Calculated properties

Crystal & Symmetry & Case & Method & Remark & Result \\
\hline
rhombohedral perovskite LaAlO$_{3}$ & - & $\mathrm{Cr_{i}}$ migration, path: the lowest for long-range travel, charge +2 & HSE06 & not checked against measurements & migration energy 2.05 eV \\
hexagonal ZrB$_{2}$ & P6/mmm & vacancy-mediated migration of Be, on the Zr sublattice, in a pair with one Zr vacancy & r2SCAN & not checked against measurements; an upper bound; activation energies built on it missed their lab check & activation energy for migration within the (001) plane 4.45 eV; highest saddle-point energy for solute jumps, relative to the most stable solute–vacancy pair 0.64 eV \\
α-Ta & - & diffusion of the $\mathrm{Nb_{Ta}}$-$\mathrm{V_{Ta}}$ complex, path: the lowest for long-range travel & RPBE & - & migration energy 0.71 eV \\
diffusion of the pair of substitutional S and a vacancy on Si sites along the coincidence interface of tetragonal WSi2(110) with N-terminated TiN(111) & - & 4:9 coincidence cell, rotation angle 0.2°, TiN strained by 1.2% and 0.4% & r2SCAN & this method missed its lab check; an idealized interface & migration barrier E$_{m}$, [$\bar{1}$11] direction 2.40 eV; E$_{m}$ (in-plane, ⊥ [$\bar{1}$11]) 2.40 eV; excess migration barrier over bulk for the easiest direction 1.13 eV; migration barrier in the easiest direction minus the bulk's, plus the segregation energy -0.59 eV \\
cubic NbC & Fm$\bar{3}$m & vacancy-mediated migration of La, on the Nb sublattice, in a pair with one Nb vacancy & RPBE on r2SCAN geometries & not checked against measurements; the ideal crystal is unstable in this method; an upper bound; activation energies built on it missed their lab check & migration energy for three-dimensional diffusion 4.32 eV; highest saddle-point energy for solute jumps, relative to the most stable solute–vacancy pair 3.36 eV \\
Ti2AlC & P63/mmc & Nb migration by the interstitial mechanism & RPBE on r2SCAN geometries & not checked against measurements & activation energy for migration within the (001) plane 0.44 eV; transition-state solution energy of Nb, highest saddle, vs. elemental bulk Nb 2.58 eV; E$_{int}$ − E$_{min}$, with E$_{int}$ for the true interstitial and E$_{min}$ for the lowest-energy form, on a host site 0.23 eV; migration barrier for purely interstitial diffusion, without occupying a host lattice site 0.75 eV \\
diffusion of the pair of substitutional Cl and a vacancy on Co sites along the Σ11 (113)[1-10] symmetric tilt grain boundary in fluorite CoSi2 & - & - & RPBE & not checked against measurements; a path might leave an antisite behind; a lower path may exist & migration barrier E$_{m}$, [1$\bar{1}$0] direction 3.24 eV; migration barrier E$_{m}$, [33$\bar{2}$] direction 3.74 eV; excess migration barrier over bulk for the easiest direction 0.88 eV; migration barrier in the easiest direction minus the bulk's, plus the segregation energy -1.26 eV \\
Ag & Fm-3m & V migration by the vacancy mechanism, path: the lowest for long-range travel, on Ag's site, paired with a vacancy of Ag & PBEsol & - & migration energy 0.89 eV \\